Simulation summary

According to r²SCAN, RbGaBP₂O₈(OH) (P2₁/c) has a NN H–O separation of 0.96 Å, a NN B–O separation of 1.46 Å, a NN P–O separation of 1.51 Å, a NN Ga–O separation of 1.91 Å and a NN Rb–O separation of 2.93 Å.
According to r²SCAN, the Hf-Fe-In compound Hf₂FeIn (P4/mmm) has a bulk modulus B_0 of 120 GPa.
At the r2SCAN+rVV10 level, C4H6O4 (P21/c) shows a hydrostatic pressure coefficient of the energy gap of -6.6 meV/GPa, a calculated dE_g/d ln V of 0.12 eV, a calculated slope of the minimum direct gap vs. ln(V/V_0) of 0.10 eV and a modulus of hydrostatic compression of 17.7 GPa.
At the r²SCAN level, AgHgPuO₅ (silver mercury plutonium oxide) (C2/c) shows a mean atoms-in-molecules (AIM) charge on Ag of 0.79 e, a mean atoms-in-molecules (AIM) charge on Hg of 1.06 e, a mean atoms-in-molecules (AIM) charge on Pu of 2.76 e and a mean atoms-in-molecules (AIM) charge on O of -0.92 e.
According to r²SCAN, EuCuAs (europium copper arsenide) (P6₃/mmc) has a bulk modulus B_0 of 70 GPa.
At the r²SCAN level, Ti₃Te (titanium telluride) (Pm3̄m) shows a NN Ti–Te separation of 2.93 Å and a shortest Ti–Ti distance of 2.93 Å.
According to r²SCAN, the Sc-Ru-Pt-Ga compound Sc₂RuPtGa₄ (Amm2) has an unscreened free-carrier plasma energy ħω_p of 4.08 eV, a minimum principal-axis bare plasma energy ħω_p,min of 3.36 eV, a lowest-energy plasmon of 14.75 eV, a quasi-static Q_LSPR (−ε_1/ε_2) at 633 nm of 0.09, a solar-weighted absorptance of an optically thick sample of 42 % and a daylight transmission at 10 nm thickness of 27 %.
At the r²SCAN level, the W-Pd-Pt compound WPd₆Pt₂ (C2/m) shows a bulk modulus B_0 of 222 GPa.